First-principles data

According to r2SCANh, Ca8Ge7SiO24 (P-1) has a net magnetization of 0.00 μ_B/atom.

At the r²SCAN level, Hg2BeTe3 (#9) shows a net magnetization of 0.00 μ_B/atom.

At the r2SCAN+rVV10 level, Tl3InS2 (#157) shows a net magnetization of 0.00 μ_B/atom.

At the r2SCAN+rVV10 level, VSe5 (C2/m) shows a net magnetization of 0.00 μ_B/atom.

According to HSEsol, BaAs2S4 (Cc) has a net magnetization of 0.00 μ_B/atom.

According to r2SCAN+rVV10, AgHg8Cd7Se8S8 (#1) has a net magnetization of 0.00 μ_B/atom.

At the r2SCAN+U+rVV10 level, AgRhO2 (P63/mmc) shows a net magnetization of 0.00 μ_B/atom.

According to r2SCAN+rVV10, LiTaWO6 (#146) has a net magnetization of 0.00 μ_B/atom.

According to r²SCAN, rocksalt titanium monoboride has a net magnetization of 0.00 μ_B/atom.

According to r²SCAN, TaIr3Al2 (#164) has a net magnetization of 0.33 μ_B/atom.

According to r²SCAN, cubic silver oxide (#224) has a net magnetization of 0.00 μ_B/atom.

At the r²SCAN level, LaSm3O6 (#8) (remark: 4f moments left out) shows a net magnetization of 0.00 μ_B/atom.

At the r2SCAN+rVV10 level, Y4BeBr5 (#12) shows a net magnetization of 0.00 μ_B/atom.

According to r2SCAN+rVV10, Ba2CaP2 (#14) has a net magnetization of 0.00 μ_B/atom.

At the r²SCAN level, Sr2(O2)F2 (#12) shows a net magnetization of 0.00 μ_B/atom.

According to r2SCAN+rVV10, Li2Pb2S3 (R-3m) has a net magnetization of 0.00 μ_B/atom.

According to r²SCAN, La2CuTe4 (#4) has a net magnetization of 0.00 μ_B/atom.

According to r2SCAN+rVV10, Sm2Au2Cd (#127) (remark: 4f moments left out) has a net magnetization of 0.00 μ_B/atom.

At the r²SCAN level, LaPdCuGa2 (P4/nmm) shows a net magnetization of 0.00 μ_B/atom.

According to r²SCAN, ilmenite-type TiSnO3 has a net magnetization of 0.00 μ_B/atom.

At the r2SCANh level, Ba16WTe7O40 (#2) shows a net magnetization of 0.00 μ_B/atom.

According to r2SCAN+rVV10, ordered CdTe0.75Se0.25 (#25) has a net magnetization of 0.00 μ_B/atom.

According to r2SCAN+rVV10, silver tantalate (#12) has a net magnetization of 0.00 μ_B/atom.

According to r2SCANh, Pb8Zr4Ti3SnO24 (#107) has a net magnetization of 0.00 μ_B/atom.